{"compound": "Fe2Co2Ni3Au5 intermetallic", "space_group": "Cm", "method": "hybrid DFT (HSE06)", "remark": "doubtful: it includes the strain energy of another functional's geometry", "alloy formation enthalpy from the Amm2 parent compounds FeCoNi4 and FeCoAu4 [meV/atom]": 23.51}